formula	symmetry	functional	VBM quasiparticle weight Z	Z_CBM
ordered AgInSe1.5S0.5	C2	GW (G0W0@r²SCAN)	0.75	0.78